Computed values

ZnTm<sub>2</sub>BaO<sub>5</sub> (#62) by B3LYP (remark: of the electrons alone, at long wavelengths) -> optical refractive index 1.98, n<sub>max</sub> − n<sub>min</sub> 0.0141
hexagonal ZnS by r²SCAN (remark: of the electrons alone, at long wavelengths) -> optical refractive index 2.32, n<sub>max</sub> − n<sub>min</sub> 0.0234 [experimental value: ZnS (cubic, F-43m): refractive index 2.35 (at 633 nm, bulk, mean index); ZnS (wurtzite, P63mc): size of the birefringence 0.004 (single crystal, at 1400 nm)]
cubic TiSrO<sub>3</sub> by r2SCAN0 (remark: of the electrons alone, at long wavelengths) -> optical refractive index 2.18, n<sub>max</sub> − n<sub>min</sub> 0.000 [experimental value: refractive index 2.49 (average index, visible); TiSrO3 (phase not stated): size of the birefringence 0.001 (single crystal, 99% 18O-substituted, ferroelectric, approximate low-temperature maximum, zero field, rotating analyzer)]
NH<sub>6</sub>AsO<sub>4</sub> (#122) by r2SCAN0 (remark: of the electrons alone, at long wavelengths) -> optical refractive index 1.53, n<sub>max</sub> − n<sub>min</sub> 0.0757 [experimental value: refractive index 1.58 (single crystal, in the basal plane, approximate, visible)]
zincochromite (Cr<sub>2</sub>ZnO<sub>4</sub>) by revPBE (remark: of the electrons alone, at long wavelengths) -> optical refractive index 2.43, n<sub>max</sub> − n<sub>min</sub> 0.000
rocksalt CaO by PBE (remark: of the electrons alone, at long wavelengths) -> optical refractive index 1.95, n<sub>max</sub> − n<sub>min</sub> 0.000 [experimental value: refractive index 1.84 (lime, cubic, at 589 nm)]
LiZnPO4 (Cc) by BLYP (remark: of the electrons alone, at long wavelengths) -> optical refractive index 1.62, n<sub>max</sub> − n<sub>min</sub> 0.0111
FeBaF<sub>4</sub> (#36) by revPBE+D3 (remark: of the electrons alone, at long wavelengths) -> optical refractive index 1.64, n<sub>max</sub> − n<sub>min</sub> 0.0820